Calculated properties

AlN [P63mc], cleavage through a sheet of interstitial He in the (10-10) plane, wurtzite structure, 1.62 He per nm² or 1 per 4 primitive cells of the plane, neutral cell, cut between atomic planes 1.79 Å apart, with Al and N outermost on both sides / r2SCAN+rVV10 on r2SCAN geometries (remark: not checked against measurements) / change in unrelaxed cleavage energy per He atom with respect to the pristine crystal: -0.76 eV / critical stress σ_c for rigid cleavage, estimated at the r²SCAN peak-stress opening: 43.9 GPa / relative change in peak traction compared with the pure crystal, estimated at the r2SCAN peak opening: -3.3 %